Task: estimate the optB88-vdW result for RbYAl8 (space group C2/m, monoclinic) (+1.5% (010) biaxial strain).
Answer: calculated band gap 0.00 eV

Q: What does rigid-ion Morse (force field) give for ZrGeSi2O8 (space group C2, monoclinic)?
A: The shear modulus (Hill average) is 12.40 GPa, the Young's modulus (Hill average) is 16.70 GPa, the Poisson's ratio (Hill average) is -0.327, the longitudinal speed of sound in a polycrystal is 2.580 km/s, the transverse speed of sound in a polycrystal is 2.037 km/s and the elastic Debye temperature is 255.4 K.

Task: estimate the PBE+D2 result for stishovite (SiO2) (space group P42/mnm) (+3% uniaxial strain along [100]).
Answer: mean electronic relative permittivity 3.462
Measurements on unstrained SiO2 (amorphous) find an electronic permittivity of 2.13 (293 K, square of refractive index).

Q: What does LDA give for Li2TaSbO6 (space group R3)?
A: The lowest optical phonon at the zone centre (negative if imaginary) is 174.6 cm⁻¹.

Task: estimate the PBEsol result for Tl2Te5 (space group I4/m, tetragonal).
Answer: volume 33.6 Å³ per atom

Q: What does SCAN give for InAl2N2As (space group I-4m2, tetragonal)?
A: The density of states within about 0.2 eV of the Fermi level is 0.144 states/eV per atom.

Q: What does revPBE give for Mn3InC (space group Pm-3m, cubic) (remark: doubtful)?
A: The formation energy is -0.02 eV per atom.

Task: estimate the MACE-MPA-0 (machine-learned potential) result for Eu2OTe (space group R-3m, rhombohedral) (uniaxial strain ε = +2.4% along [11-20]).
Answer: volume 24.1 Å³ per atom